First-principles data

SrPtSb-type BaPtAs | DFT (PBEsol) | enthalpy of formation -1.0 eV/atom
Hg(NH2)Cl (Pmma) | r²SCAN+rVV10 | enthalpy of formation -0.5 eV/atom
YbYSn4 (No. 38) | DFT (r2SCAN) | enthalpy of formation -0.6 eV/atom
Ca2LuAgSe4 (Cmmm) | r²SCAN+rVV10 | enthalpy of formation -1.8 eV/atom
RhBe2 (No. 139) | DFT (r2SCAN) | enthalpy of formation -0.5 eV/atom
Ge7SiAs8Se8 (C2/c) | r²SCAN+rVV10 | enthalpy of formation -0.2 eV/atom
ordered K0.5Na0.5NbO3 (No. 26) | DFT (r2SCAN) | enthalpy of formation -2.7 eV/atom
C15 LaAl2 | DFT (r2SCAN) | enthalpy of formation -0.5 eV/atom [experiment: formation enthalpy -150.62 kJ/mol (298 K)]
Y2RuI2 (No. 164) | r²SCAN+rVV10 | enthalpy of formation -0.9 eV/atom
wolframite-type MgMoO4 (No. 13) | DFT (r2SCAN) | enthalpy of formation -2.5 eV/atom [experiment: MgMoO4 (C2/m): formation enthalpy -1400.1 kJ/mol, or -2.4185 eV/atom (298 K)]
KCu3Te2 (C2/m) | r²SCAN+rVV10 | enthalpy of formation -0.4 eV/atom
La2MgH4O2 (I4/mmm) | DFT (r2SCAN) | enthalpy of formation -1.6 eV/atom
Li4SrSb2 (No. 166) | DFT (r2SCAN) | enthalpy of formation -0.9 eV/atom
Lu2BiCl2 (P-3m1) | r²SCAN+rVV10 | enthalpy of formation -1.6 eV/atom
YReB2 (Pnma) | DFT (r2SCAN) | enthalpy of formation -0.6 eV/atom
K2Tl2SiTe4 (No. 15) | r²SCAN+rVV10 | enthalpy of formation -0.6 eV/atom